Computed values

DFT (PBEsol) predicts that TlZr4Sc [Cmmm, no. 65] has an atomic volume of 22.1 A^3/atom. HSE03 gives AlNb3 [P4/mmm, no. 123] a density of states within about 0.4 eV of the Fermi energy of 0.574 states/eV per atom and a highest Γ-point phonon frequency of the simulation cell of 314.7 cm⁻¹. hybrid DFT (HSE06) predicts that RuV2TiN2 [Imm2, no. 44] has a density of states within about 0.2 eV of the Fermi energy of 0.376 states/eV per atom. DFT (r2SCAN) predicts that ZnAl4P4S [R3m] has a CBM effective mass of 0.35 m_e. DFT (r2SCAN) gives TaAsO5 [P4/nmm, no. 129] a calculated smallest valence-to-conduction band gap at the same k-point of 4.790 eV. hybrid DFT (HSE06) gives Ni2AgSn [P63/mmc] (on the lattice of Ni2InSn) a calculated energy gap of 0.00 eV. HISS gives Zr2CoSi2 [C2/m] (+0.8% uniaxial strain along [010]) a calculated energy gap of 0.00 eV. vdW-DF3-opt1 predicts that LiC2S2 [C2/m, no. 12] has a lowest ω_opt(Γ) (< 0 if imaginary) of 52.73 cm⁻¹.